{"compound": "ErFeZn2", "space_group": "P-1", "method": "r²SCAN", "volume [Å³ per atom]": 17.3}
{"compound": "monoclinic V2OCl4", "space_group": "P21/m", "method": "r2SCAN+U+rVV10", "volume [Å³ per atom]": 20.0}
{"compound": "triclinic BaAl2O6Te", "space_group": "P-1", "method": "r²SCAN", "volume [Å³ per atom]": 16.4}
{"compound": "monoclinic RuBi2O7", "space_group": "P21", "method": "r2SCAN+rVV10", "volume [Å³ per atom]": 14.6}